| crystal | symmetry | case | functional | remark | log10 of Sn's tracer diffusion coefficient (or its upper limit) at 1200 K with 2% of its sites empty, in dynamics under a universal potential [cm²/s] |
|---|---|---|---|---|---|
| Ta5Sn2Ge | I4/mcm | element: Sn, temperature: 1200, vacancies: 2 | PET-MAD, by classical dynamics | an upper limit | -8.13 |